Calculated properties

DFT-r2SCAN gives ThCr2Si2-type BaCo2As2 an average volume per atom of 19.8 Å^3/atom. DFT-r2SCAN gives Ti2SiO6 in P-1, #2 an average volume per atom of 10.9 Å^3/atom. DFT-r2SCAN predicts that SrCrCoPdP3 in Pbcm, #57 has an average volume per atom of 17.1 Å^3/atom. DFT-r2SCAN gives Ga3ZrO6 in Pnnm, #58 an average volume per atom of 12.1 Å^3/atom. DFT-HSE06 predicts that CdBeSe2 in Pna21 has an average volume per atom of 22.2 Å^3/atom. DFT-r2SCAN predicts that Zr2FeNi in Pmma, #51 has an average volume per atom of 17.0 Å^3/atom. DFT-r2SCAN gives Ti3Ag2Ge3 in C2/m, #12 an average volume per atom of 16.5 Å^3/atom. DFT-r2SCAN predicts that In5Ge3 in P2_1/m, #11 has an average volume per atom of 26.0 Å^3/atom.